First-principles data

an AgCuHgSiS4(100) slab (I-4, no. 82) (5.5 Å thick layer) was studied in r2SCAN+D3(BJ)-ATM, where its surface formation energy equals 0.7 J/m2.